Computed values

CaNb$_{2}$Ir$_{2}$ [I4/mmm], neutral vacant Nb site (Va$_{Nb}$), 25-atom supercell | hybrid DFT (HSE06) | density of states within about 0.4 eV of the Fermi level 0.451 states/eV per atom
AgHgS [C2/m] | DFT (r2SCAN) | lattice constant a 6.228 Å | lattice constant b 6.306 Å | lattice constant c 7.777 Å | density 7.777 g/cm³ | mean distance from Ag to its 2 nearest neighbours 2.385 Å
TiS$_{2}$I$_{2}$ [C2/m], two-dimensional structure, 2L | HSE12s | electron affinity 4.69 eV
Ta$_{2}$NbW$_{2}$Mo$_{4}$ [C2/m] | PET-OMat-S (machine-learned potential) | formation energy -0.12 eV per atom
LaAu$_{10}$Ag$_{2}$ [P$\bar{1}$] | mBEEF | density of states within about 0.4 eV of the Fermi level 0.289 states/eV per atom
LaSbO4 [C2/c], F substituting for O (4-fold site), 1 in 16 | DFT (PBEsol) | net spin moment of the cell 0.926 μB | largest spin moment on one atom 0.137 μB
(001) Au$_{3}$Ga$_{2}$Al surface [Pmmn], film 10.5 angstroms in thickness | DFT (PBEsol) | surface energy 0.85 J/m²
SnSi$_{3}$CGe$_{3}$ [Pmm2], Al replacing Si (Al$_{Si}$) (next to 2 C), 16.7% Al doping | DFT (PBEsol) | density of states within about 0.4 eV of the Fermi level 0.174 states/eV per atom
TiNbSi$_{4}$ [C2/m], neutral vacant Ti site (Va$_{Ti}$), 36-atom supercell | BEEF-vdW | density of states within about 0.4 eV of the Fermi level 0.335 states/eV per atom
(11$\bar{2}$0) BaMgBiH surface [P3m1], film 12.0 angstroms in thickness | MS-PBEl | computed smallest direct gap 1.384 eV
MoN [P6$_{3}$/mmc], neutral vacant Mo site (Va$_{Mo}$) (site 2 of 2), N-rich limit, 32-atom supercell | AM05 (remark: doubtful: it includes the strain energy of another functional's geometry) | formation energy -0.40 eV
L12 NbRu3 [Pm-3m], V substituting for Nb, 1 in 8 | r2SCAN+SOC | density of states within about 0.4 eV of the Fermi level 1.043 states/eV per atom
tetragonal LaOSe2Te [P4/nmm], (100) facet, 6.2 Å thick film | SevenNet-0 (machine-learned potential) | surface energy 0.35 J/m²
BiSb2Te3 [P-3m1], S substituting for Te (next to 3 Sb), 1 in 24 | r2SCAN+D3(BJ) | lattice constant a 4.326 Å | lattice constant c 24.35 Å | mean distance from the doped site to its 3 nearest neighbours 2.708 Å | change in volume per atom -0.782 %
SnSiGe2Se8 [C2] | MACE-MPA-0 (machine-learned potential) | volume 29.6 Å³ per atom
Pd$_{2}$Ge [I4/mmm], Bi replacing Ge (Bi$_{Ge}$), sublattice concentration 1/8 | r2SCAN-L | density of states within about 0.4 eV of the Fermi level 0.391 states/eV per atom
HfPtSe3Te [Pm] | rev-vdW-DF2 | density of states within about 0.4 eV of the Fermi level 0.207 states/eV per atom
InNH$_{5}$OF$_{4}$ [P$\bar{1}$], neutral vacant H site (Va$_{H}$) (site 3 of 5), 24-atom supercell | DFT (r2SCAN) (remark: doubtful) | largest spin moment on one atom 0.644 μB
Cu$_{3}$PSe$_{4}$ [Pmn2$_{1}$], Si replacing P (Si$_{P}$), sublattice concentration 1/4 | PET-OMat-S (machine-learned potential) | substitution energy -1.24 eV
Ba$_{2}$MgPd$_{4}$In$_{3}$ [C222] | r2SCAN+SOC | density of states within about 0.4 eV of the Fermi level 0.507 states/eV per atom
(001) Ag$_{8}$Cu surface [P$\bar{1}$], film 12.2 angstroms in thickness | hybrid DFT (HSE06) | work function 4.04 eV
(101) Rh$_{2}$NiGa$_{3}$ surface [P4/mmm], film 11.3 angstroms in thickness | DFT (r2SCAN) | work function 4.11 eV
NbMoS$_{2}$Se$_{2}$ [Imm2], I replacing S (I$_{S}$) (next to 3 Nb), 25% I doping | DFT (LDA) | density of states within about 0.4 eV of the Fermi level 0.297 states/eV per atom
D019 WCo3 [P63/mmc], Nb substituting for W, 1 in 6 | DFT (PBEsol) | substitution energy -0.41 eV
Sc$_{5}$Si$_{3}$ [P6$_{3}$/mcm], In replacing Si (In$_{Si}$), sublattice concentration 1/12 | hybrid DFT (HSE06) | density of states within about 0.4 eV of the Fermi level 0.451 states/eV per atom
La3Au2Si4 [C2/m] | PET-MAD-S 1.6 (machine-learned potential) | shear modulus (Hill average) 40.27 GPa | Young's modulus (Hill average) 103.1 GPa | Poisson's ratio (Hill average) 0.280 | longitudinal speed of sound in a polycrystal 4.197 km/s | transverse speed of sound in a polycrystal 2.321 km/s | elastic Debye temperature 271.6 K
NiAuSnSb, film, in (11$\bar{2}$0) orientation,, thickness ≈ 10 Å, indices referred to the ordered cell, Pb substituted for the outermost Sn | hybrid DFT (HSE06) | work function 4.37 eV
(10$\bar{1}$0) RbAgF$_{2}$ surface [R$\bar{3}$m], film 7.1 angstroms in thickness | TASK | ionization potential 4.92 eV
LaScAl$_{4}$ [F$\bar{4}$3m], Zr replacing La (Zr$_{La}$), 25% Zr doping | DFT (r2SCAN) | lattice constant a 7.789 Å | mean distance from the doped site to its 16 nearest neighbours 3.194 Å | change in volume per atom -3.260 %
BaZn$_{2}$Bi$_{2}$ [I4/mmm] | hybrid DFT (HSE06) (remark: doubtful: it includes the strain energy of another functional's geometry) | formation energy -0.46 eV per atom
BaSrRu$_{2}$Te$_{2}$O$_{12}$ [C2] | DFT (PBEsol) | formation energy -1.59 eV per atom
K2MnGeF6 [R-3], (10-10) surface, 5.2 Å film | hybrid DFT (HSE06) | ionization potential 4.75 eV